Formula & Case & Theory & Remark & Result \\
\hline
hydrogen-terminated Si(001)-2×1 surface, in-plane strain −3.0% (positive = tensile) & reaction PH3(g) + H* → PH2* + H2(g) (exchange with a surface group; the two bonds swap partners) at a surface Si atom, 2.22 nm² cell & transition-state theory on RPBE//r2SCAN+rVV10 & not checked against measurements & log10 of the reaction rate per free site in s⁻¹ from the gas at 1 Torr and 400 °C -14.6; log10 of the reaction rate per free site in s⁻¹ from the gas at 1 Torr and 600 °C -10.6; log10 of the reaction rate per free site in s⁻¹ from the gas at 1 Torr and 800 °C -8.0; log10 of the reaction rate per free site in s⁻¹ from the gas at 1 Torr and 1000 °C -6.1 \\
hydroxylated (101) surface of α-cristobalite SiO$_2$, 4.9 OH nm⁻², all single silanols & reaction O-Hf(C5H5)(NMe2)2* + H2O → O-Hf(NMe2)2(OH)* + CpH (co-reactant's ligand exchange; following O-H* + HfCp(NMe2)3 → O-Hf(C5H5)(NMe2)2* + HNMe2; the grafted Hf is bonded to one O of the surface), 1.63 nm² cell & transition-state theory on HSE06-D3(BJ)//r2SCAN+rVV10 & r2SCAN+rVV10 missed its lab check on barriers; a higher saddle may lie on the way & log10 of the reaction rate per free site in s⁻¹ from the gas at 1 Torr and 100 °C -2.2; log10 of the reaction rate per free site in s⁻¹ from the gas at 1 Torr and 200 °C -1.2; log10 of the reaction rate per free site in s⁻¹ from the gas at 1 Torr and 300 °C -0.6; log10 of the reaction rate per free site in s⁻¹ from the gas at 1 Torr and 400 °C -0.1; log k (base 10, s⁻¹) referenced to the adsorbed state, T = 100 °C -0.6; log k (base 10, s⁻¹) referenced to the adsorbed state, T = 200 °C 2.3 \\